First-principles data

rev-vdW-DF2 gives AlH₂ on the Al/Sc-terminated (111) surface of Al₃Sc (remark: some starts fell apart, so it may be short-lived) a minimum Al-Al bond length between adsorbate and surface of 2.70 Å, a smallest bond length between Al of the adsorbate and Sc of the surface of 2.71 Å, a smallest bond length between H of the adsorbate and Sc of the surface of 2.03 Å and a max. Al-H bond length (adsorbate) of 1.68 Å.
rev-vdW-DF2 predicts that AlH(N(CH3)2) adsorbed on Al-terminated θ-CuAl2(001) has a minimum Al-Al bond length between adsorbate and surface of 2.60 Å, a smallest bond length between N of the adsorbate and Al of the surface of 1.99 Å, a d(Al–N) in the adsorbate of 1.98 Å, a d(C–N) in the adsorbate of 1.48 Å and a d(Al–H) in the adsorbate of 1.60 Å.